crystal & symmetry & system & functional & strain energy [meV per atom] & mean in-plane stress (negative in compression) [GPa] \\
\hline
TiMoS4 & P-6m2 & -1.5% biaxial strain in the (0001) plane & r2SCAN+D3(BJ) & 7.091 & -3.996 \\